Calculated properties

When interstitial H near the interface of Al2O3 on In-terminated InP(001) (0.3 Å into the InP from interface 2, the lower cation-terminated (001) face of InP against Al2O3, bonded to 1 O at charge +1, bonded to 1 O at charge -1) is calculated with r2SCAN (remark: one site in one model; one charge is only metastable; includes a wider rearrangement of the stack; the H stays a proton, with its electrons on the stack's own atoms; the same calculation in HSE06 missed its lab check), the Fermi level position above the InP VBM where the stable charge state changes between +1 and 0 is 1.29 eV.